When the C(i) defect in baddeleyite-type hafnium dioxide (net spin 1 μB at charge -1 and 0 μB at charge -2, in a metastable form at charge -1) is calculated with DD-r2SCAN (remark: one charge is never the lowest (negative U); the host also self-traps holes; such values missed their lab check), the emission width at 0 K (hole capture at charge -2) is 0.53 eV.